amorphous In-Ga-Zn oxide (In:Ga:Zn = 1:3:6), Zn atom (bonded to 3 O and 1 H; to 5 O without the defect; 1.80 Å from the defect) at two interstitial H from a split H2 (charge 0; as one H on metal and a hydroxyl; the metals nearest to either H are Zn at 1.7 Å, Zn at 1.8 Å, Ga at 2.3 Å, Zn at 2.5 Å and In at 2.7 Å) by HSE06 on r2SCAN geometries (remark: such values missed their lab check; a learned potential made the glass; the sign means little, as η is near 1) -> quadrupole coupling C_Q of ⁶⁷Zn -27.1 MHz
amorphous Ga-Zn oxide (Ga:Zn = 2:1), Zn atom (bonded to 3 O; to 4 O without the defect; 3.65 Å from the defect) at interstitial H (charge -1; as H on metal; nearest metals Ga at 1.5 Å, Zn at 2.2 Å, Ga at 2.7 Å, Ga at 3.2 Å and Zn at 3.7 Å) by HSE06 on r2SCAN geometries (remark: such values missed their lab check; a learned potential made the glass; usually not the lowest form at this charge) -> quadrupole coupling C_Q of ⁶⁷Zn 49.9 MHz
amorphous In-Zn oxide (In:Zn = 1:5), Zn atom (bonded to 3 O; 3.45 Å from the defect) at an O vacancy (charge +2; the missing O was bonded to 4 Zn; nearest metals Zn at 1.9 Å, Zn at 2.2 Å, Zn at 2.5 Å, Zn at 2.5 Å and Zn at 3.3 Å) by DFT-r2SCAN (remark: such values missed their lab check; a learned potential made the glass) -> quadrupole coupling C_Q of ⁶⁷Zn 52.9 MHz, field-gradient asymmetry η 0.41
non-crystalline In–Ga–Zn oxide with [In]:[Ga]:[Zn] = 1:3:2, Zn atom (bonded to 5 O; to 4 O without the defect; 2.52 Å from the defect) at interstitial H (charge -1; as a hydroxyl; nearest metals Ga at 2.3 Å, Zn at 2.5 Å, Zn at 3.0 Å, In at 3.2 Å and Zn at 3.4 Å) by LAK on r2SCAN geometries (remark: such values missed their lab check; a learned potential made the glass; metals trap two of the electrons, and in HSE06 such forms are almost never as stable as charge +1) -> quadrupole coupling C_Q of ⁶⁷Zn 30.8 MHz
non-crystalline In–Ga–Zn oxide with [In]:[Ga]:[Zn] = 1:1:4, Zn atom (bonded to 3 O and 1 H; to 4 O without the defect; 1.83 Å from the defect) at an O vacancy holding one H (charge +1; as H on metal; the missing O was bonded to 1 In, 1 Ga and 2 Zn; nearest metals Ga at 1.8 Å, Zn at 2.0 Å, In at 2.5 Å, Zn at 2.6 Å and Ga at 3.2 Å) by LAK on r2SCAN geometries (remark: such values missed their lab check; a learned potential made the glass) -> quadrupole coupling C_Q of ⁶⁷Zn -24.1 MHz
amorphous oxide of In and Zn in the atomic ratio 1:2, Zn atom (neighbours O at 1.94, 1.98 and 1.99 Å; H at 1.67 Å; nearest metal Zn at 2.98 Å; 1.67 Å from the defect) at an O vacancy holding one H (charge -1; as H on metal; the missing O was bonded to 3 In and 1 Zn; nearest metals In at 2.2 Å, In at 2.2 Å, Zn at 2.3 Å, In at 2.3 Å and In at 3.1 Å) by DFT-r2SCAN (remark: such values missed their lab check; a learned potential made the glass; it may ionize in a larger cell; metals trap two of the electrons, and in HSE06 such forms are almost never as stable as charge +1) -> quadrupole coupling C_Q of ⁶⁷Zn 24.1 MHz, field-gradient asymmetry η 0.35
amorphous oxide of Ga and Zn in the atomic ratio 1:5, Zn atom (bonded to 4 O; to 3 O without the defect; 3.82 Å from the defect) at interstitial H (charge -1; as H on metal; nearest metals Zn at 1.6 Å, Zn at 1.8 Å, Zn at 3.0 Å, Zn at 3.0 Å and Zn at 3.2 Å) by LAK on r2SCAN geometries (remark: such values missed their lab check; a learned potential made the glass; usually not the lowest form at this charge) -> quadrupole coupling C_Q of ⁶⁷Zn 17.0 MHz
amorphous oxide of Ga and Zn in the atomic ratio 1:2, Zn atom (bonded to 3 O; to 4 O without the defect; 2.80 Å from the defect) at an O vacancy holding two H (charge +2; as one H on metal and a hydroxyl; the missing O was bonded to 1 Ga and 3 Zn; nearest metals Ga at 1.7 Å, Zn at 2.3 Å, Zn at 2.8 Å, Zn at 3.0 Å and Zn at 3.4 Å) by HSE06 on r2SCAN geometries (remark: such values missed their lab check; a learned potential made the glass) -> quadrupole coupling C_Q of ⁶⁷Zn 50.0 MHz
non-crystalline In–Ga–Zn oxide with [In]:[Ga]:[Zn] = 2:3:1, Zn atom (bonded to 4 O; 3.53 Å from the defect) at an O vacancy (charge 0; the missing O was bonded to 2 In and 1 Ga; nearest metals Ga at 1.5 Å, In at 1.7 Å, In at 2.5 Å, Ga at 2.8 Å and Zn at 3.1 Å) by LAK on r2SCAN geometries (remark: such values missed their lab check; a learned potential made the glass) -> quadrupole coupling C_Q of ⁶⁷Zn 6.9 MHz
amorphous oxide of Ga and Zn in the atomic ratio 1:1, Zn atom (bonded to 4 O at 1.97 to 1.98 Å), non-defective cell, melt-quench realization 5 by LAK on r2SCAN geometries (remark: such values missed their lab check; a learned potential made the glass) -> quadrupole coupling C_Q of ⁶⁷Zn 6.8 MHz
non-crystalline In–Ga–Zn oxide with [In]:[Ga]:[Zn] = 5:1:6, Zn atom (bonded to 4 O; 3.21 Å from the defect) at interstitial H (charge -1; as a hydroxyl; nearest metals Zn at 2.6 Å, In at 2.7 Å, Ga at 2.8 Å, Zn at 2.8 Å and In at 2.8 Å) by LAK on r2SCAN geometries (remark: such values missed their lab check; a learned potential made the glass; it may ionize in a larger cell; metals trap two of the electrons, and in HSE06 such forms are almost never as stable as charge +1) -> quadrupole coupling C_Q of ⁶⁷Zn 25.1 MHz
amorphous In-Ga-Zn oxide (In:Ga:Zn = 2:1:3), Zn atom (bonded to 4 O; 2.99 Å from the defect) at an O vacancy holding two H (charge +2; as one H on metal and a hydroxyl; the missing O was bonded to 3 In and 1 Zn; nearest metals In at 2.0 Å, Zn at 2.3 Å, In at 2.4 Å, In at 2.8 Å and Zn at 2.8 Å) by HSE06 on r2SCAN geometries (remark: such values missed their lab check; a learned potential made the glass) -> quadrupole coupling C_Q of ⁶⁷Zn 27.9 MHz